At the transition-state theory on rev-vdW-DF2//r²SCAN+rVV10 level, the reaction N-H* + MoCl5 → N-MoCl4* + HCl at a full inhibitor layer of HCOOH (bound by HCOOH + NH2* → CHO2* + NH3; 4.3 per nm²) on amorphous Si$_{3}$N$_{4}$ with 4.3 NH$_{2}$ and 4.3 NH per 100 Å² of surface (1.16 nm² cell, gas at 10 Pa) (remark: not checked against measurements; its edge-sharing tetrahedra may be unusually reactive; one patch of a glass that a learned potential made; the slab has a lower form; with estimated vibrations) shows an Arrhenius E$_{a}$ of the reaction from the adsorbed state at 400 °C of 1.18 eV, a log10 of the forward rate constant from the adsorbed state (s⁻¹) at 400 °C of 4.4, a log10 of the backward rate constant (s⁻¹) at 400 °C of 5.9 and a decadic logarithm of the reaction probability per incident molecule at 400 °C of -6.4.